We ran transition-state theory on HSE06-D3(BJ)//r2SCAN+rVV10 on the reaction GeH4(g) → GeH3* + H* (dissociative adsorption) at neighbouring atoms of two dimers in one row (bare Ge and bare Ge) on clean Si(001)-2×1 (2.36 nm² cell) (remark: r2SCAN+rVV10 missed its lab check on barriers; a state with two lone dangling bonds may have a lower, spin-polarized form) and found that its log10 of the rate of crossing the barrier in s⁻¹ (from the gas at 1 Torr, per free site, 400 °C) is 1.5, its log10 of the rate of crossing the barrier in s⁻¹ (from the gas at 1 Torr, per free site, 600 °C) is 1.9, its log10 of the rate of crossing the barrier in s⁻¹ (from the gas at 1 Torr, per free site, 800 °C) is 2.1, its log10 of the rate of crossing the barrier in s⁻¹ (from the gas at 1 Torr, per free site, 1000 °C) is 2.4, its log10 of the rate constant of crossing the barrier in s⁻¹ (from the adsorbed state, 400 °C) is 7.3 and its log10 of the rate constant of crossing the barrier in s⁻¹ (from the adsorbed state, 600 °C) is 8.3.
We ran HSE06 on r2SCAN geometries on an H atom (neighbours In at 1.69 Å (which has 3 O); nearest O at 2.50 and 2.67 Å) at an O vacancy holding one H (charge -1; as H on metal; the missing O was bonded to 2 In and 1 Zn; nearest metals Zn at 1.7 Å, In at 1.7 Å, In at 2.3 Å, Zn at 3.2 Å and In at 3.3 Å) in amorphous InGaZnO4 of low density (5.53 g/cm³) (remark: such values missed their lab check, which had only other elements; a learned potential made the glass; metals trap two of the electrons, and in HSE06 such forms are almost never as stable as charge +1) and found that its quadrupole coupling C_Q of ²H is 0.069 MHz and its field-gradient asymmetry η is 0.04.
We ran ωB97X-D3(BJ) on the transition state of the gas-phase silylation MoH2Cp2 + SiH4 → MoH2(SiH3)Cp + CpH (on the singlet potential energy surface) and found that its magnitude of the imaginary frequency is 719 cm-1, its Mo-H distance (additional bond between the two reactants) is 1.72 Å, its Mo-H Mayer bond order (additional bond between the two reactants) is 0.51, its H-Si distance (additional bond between the two reactants) is 2.02 Å, its H-Si Mayer bond order (additional bond between the two reactants) is 0.19 and its total Hirshfeld charge on the first reactant's atoms is 0.18 e.
When gaseous Mo(CH3O)(OH)Br2 is calculated with PBE0-D3(BJ)//ωB97X-D3(BJ) (remark: the singlet is spin-contaminated, so the true gap may be twice this), the energy of the singlet relative to the triplet is 34.8 kJ/mol.
We ran r2SCAN+rVV10 on monoclinic (P21/c) ZrO2 with Y on 12.5% of the cation sites and compensating vacancies on 3.12% of the O sites, with the dopants filling adjacent cation planes in turn, normal to the polar phase's b axis (stress-free, Zr28Y4O62 cell) (remark: not checked against measurements) and found that its Hill bulk modulus is 165 GPa and its Hill shear modulus is 83 GPa.
We ran DFT-HSE06 on Gd-substituted m-phase ZrO2 (P21/c) with a Gd cation fraction of 6.25% and a compensating O-vacancy fraction of 1.56% (stress-free, Zr30Gd2O63 SQS supercell, one configuration) and found that its mean static permittivity (at fixed strain) is 19.1, its lowest principal static permittivity (at fixed strain) is 16.5, its middle principal static permittivity (at fixed strain) is 19.6 and its highest principal static permittivity (at fixed strain) is 21.3.
We ran transition-state theory on ωB97M(2)//PBE0-D3(BJ) on the gas-phase reaction PH2(NEt2) → PH3 + EtN=CHMe (remark: not checked against measurements) and found that its log10 of the high-pressure rate constant in s⁻¹ (200 °C) is -23.3, its log10 of the high-pressure rate constant in s⁻¹ (300 °C) is -16.8 and its log10 of the high-pressure rate constant in s⁻¹ (400 °C) is -12.3.
We ran LAK + Boltzmann transport with a constant relaxation time on Sc2Ni2Sn (P4/mbm, tetragonal) (cell and coordinates from the r²SCAN meta-GGA) (remark: the same calculation in r2SCAN missed its lab check on Hall coefficients for a constant mean free path; the mean Hall coefficient's sign depends on the scattering that is assumed; so anisotropic that a polycrystal's value can lie far from the mean) and found that its ordinary weak-field Hall coefficient at 295 K (negative if electron-like) (field along a) is 1.83 ×10⁻¹⁰ m³/C, its ordinary weak-field Hall coefficient at 295 K (negative if electron-like) (field along c) is -3.54 ×10⁻¹⁰ m³/C and its ordinary weak-field Hall coefficient at 295 K (negative if electron-like) (averaged over directions) is 0.041 ×10⁻¹⁰ m³/C.
We ran harmonic transition-state theory on RPBE//rev-vdW-DF2 on the reaction Ru(C2H5)Cp(CO)2* + O* → Ru(C2H4)Cp(CO)2* + OH* on Ru(0001) and found that its log10 of the forward rate constant in s⁻¹ (200 °C, per site at unit coverages) is -6.9, its log10 of the forward rate constant in s⁻¹ (300 °C, per site at unit coverages) is -3.5, its log10 of the forward rate constant in s⁻¹ (400 °C, per site at unit coverages) is -1.1 and its log10 of the backward rate constant in s⁻¹ (300 °C, per site at unit coverages) is -7.6.
When an O atom (bonded to 1 In and 2 Ga at 1.87 to 2.29 Å) in amorphous In-Ga oxide (In:Ga = 1:1) (defect-free, quenched sample 3) is calculated with LAK on r2SCAN geometries (remark: such values missed their lab check; a learned potential made the glass), the quadrupole coupling C_Q of ¹⁷O is 5.05 MHz.
We ran HSE06 (relaxed in HSE06) on interstitial O in amorphous Ga-Zn-O with an Ga/Zn atomic ratio of 1/5 (at a site where it rests at charge 0 as a peroxide ion, with O bonded to Zn at 1.93 Å, Zn at 1.95 Å, and O bonded to Zn at 1.95 Å, Ga at 1.98 Å, Fermi level at the conduction band minimum, against ½O2) (remark: a learned potential made the glass; not checked against measurements, and a related check on crystals missed; one site in one model) and found that its formation energy (charge 0) is 0.85 eV, its formation energy (charge -1) is 0.30 eV and its formation energy (charge -2) is -1.20 eV.
When B on Si's site next to N on Si's site in diamond cubic Si (Fd-3m) (charge -1, spin 1/2, about C3v symmetry, nucleus: Si with 1 B at 2.01 Å and 3 Si at 2.36 to 2.38 Å, 2.01 Å from the atom with the most spin, mean of 3 alike) is calculated with PBEsol on HSE06 geometries (remark: sensitive to the k-mesh), the net spin on the atom (in its Voronoi cell) is 0.015 electrons.
When C on the Se site (C_Se) in wurtzite cadmium selenide (P63mc, hexagonal) is calculated with r2SCAN+rVV10, the distance from the C atom to its nearest neighbour, Se (charge +3) is 1.76 Å, the displacement of the C atom from the lattice site (charge +3) is 0.44 Å, the distance from the C atom to its nearest neighbour, Cd (charge 0) is 2.25 Å, the displacement of the C atom from the lattice site (charge 0) is 0.05 Å, the distance from the C atom to its nearest neighbour, Cd (charge -1) is 2.19 Å and the displacement of the C atom from the lattice site (charge -1) is 0.05 Å.
We ran transition-state theory on r2SCAN+rVV10 on the reaction Hf(NMe2)4 → C8H23HfN4* + H* (by C-H scission; Hf(NMe2)4 = tetrakis(dimethylamido)hafnium) at a full inhibitor layer of acetylacetone (enol) (bound by Hacac → C5H7O2* + ½ H2; 2.7 per nm²), less one molecule per cell, on bare (0001) face of cobalt (10 Pa gas pressure, 1.47 nm² cell) (remark: not checked against measurements; assumes that the H is carried off; with estimated vibrations) and found that its log10 of the net rate per site in s⁻¹, ignoring competing reactions (150 °C) is -3.9, its log10 of the net rate per site in s⁻¹, ignoring competing reactions (250 °C) is -4.2 and its log10 of the net rate per site in s⁻¹, ignoring competing reactions (350 °C) is -4.3.
When an O atom (bonded to 2 Si at 1.63 to 1.65 Å with an angle of 132°; 3.1 Å from the defect's centre; 1.4 Å into the amorphous SiO2 from the interface) at a Si dangling bond (backed by three Si, a centre of the Pb family) (charge 0; spin moment 1 μB; 0.9 Å into the Si from the interface) in a stack of SiO2 on Si(001) under 1.5% biaxial tension is calculated with PBEsol ΔSCF on HSE06 geometries (remark: atoms' shifts narrowly missed their lab check; one small model of the interface; the mean of any spin-split line), the core-level O 1s binding-energy shift (relative to the mean line inside the amorphous SiO2 without the defect) is -0.93 eV.
When Hf0.5Zr0.5O2 in the polar orthorhombic phase (space group Pca2_1, No. 29) with uncompensated V_O on 3.12% of O sites ((111) film, -2% biaxial strain, one Hf16Zr16O62 SQS) is calculated with HSE06 on r2SCAN+rVV10 geometries (remark: not checked against measurements), the calculated band gap (counting any defect levels) is 2.39 eV.
We ran DLPNO-CCSD(T)/CBS//B3LYP-D4 plus ωB97M-V/SMD solvation on Si–Si bond rupture in aqueous medium with OH⁻ as the etching species (silicon represented by the cluster Si(OH)3–SiH3) (associative attack at 1 molar etchant, with 2 more water molecules included explicitly) (remark: this method missed its lab check) and found that its Gibbs energy of the product complex relative to the separated reactants (25 °C) is -124.7 kJ/mol.
We ran r2SCAN-D4//ωB97X-D3(BJ) on the reaction SiCl2I2(g) + e⁻ → SiCl2I(g) + I⁻(g) (remark: not checked against measurements) and found that its thermochemical threshold energy at 0 K is -0.15 eV.
When HF adsorbed on bare monoclinic ZrO2(-111) (coverage 0.75 per nm², intact) is calculated with RPA@PBEsol//r2SCAN+rVV10 (remark: not checked against measurements; at best metastable, as a reacted form is lower in r2SCAN+rVV10), the adsorption energy (negative if bound) is -0.20 eV.
When monoclinic (P21/c) HfO2 with Zr on 50% of the cation sites, with the dopants filling adjacent cation planes in turn, normal to the polar phase's b axis (stress-free, Hf16Zr16O64 cell) is calculated with DFT-HSE06, the shortest edge of the pseudocubic cell is 5.139 Å, the middle edge of the pseudocubic cell is 5.185 Å and the longest edge of the pseudocubic cell is 5.313 Å.
We ran PBEsol (partly with r2SCAN force constants) + T-matrix and Boltzmann transport on S on Ge's site in diamond-cubic Ge (Fd-3m) (charge +1, 1 unpaired electron, no free-carrier scattering) (remark: the same calculation in r2SCAN missed its lab check on dopants that give free carriers; leaves out scattering by the defect's spin or reorientation; from a small supercell, whose images affect the defect strongly; the host's gap nearly or wholly closes in this functional; sensitive to a small gap between the defect's levels) and found that its threshold defect concentration (lowering the lattice thermal conductivity at 300 K by 10%) is 1.6e+19 cm⁻³ and its threshold defect concentration (lowering the lattice thermal conductivity at 300 K by 50%) is 2.4e+20 cm⁻³.
When monoclinic (P21/c) HfO2 with Sc on 6.25% of the cation sites, compensating vacancies on 1.56% of the O sites and uncompensated vacancies on 3.12% of the O sites (stress-free, one quasi-random Hf30Sc2O61 cell) is calculated with DFT (LDA) (remark: not checked against measurements), the mean static permittivity (at fixed strain) is 17.7, the mean optical permittivity is 5.46, the lowest principal static permittivity (at fixed strain) is 14.8, the middle principal static permittivity (at fixed strain) is 18.2 and the highest principal static permittivity (at fixed strain) is 20.0.
We ran scalar-relativistic r2SCAN on an isolated system of one neutral rubidium atom and one neutral ruthenium atom (lowest state found, E(AB) − E(A) − E(B)) (remark: not checked against measurements) and found that its interaction energy (1.3 Å apart) is 48.62 eV, its interaction energy (1.4 Å apart) is 31.22 eV, its interaction energy (1.5 Å apart) is 19.59 eV, its interaction energy (1.6 Å apart) is 12.00 eV, its interaction energy (1.8 Å apart) is 4.090 eV and its interaction energy (2 Å apart) is 1.191 eV.
When the gas-phase dissociative electron attachment e⁻ + BClI2 → BClI + I⁻ is calculated with B2GP-PLYP-D3(BJ)//ωB97X-D3(BJ) (remark: not checked against measurements), the thermochemical threshold energy at 0 K is 0.44 eV.